FeMn4 (I4/m)
functional: DFT (PBEsol)
remark: not the ground state; doubtful
E_f: 0.00 eV/atom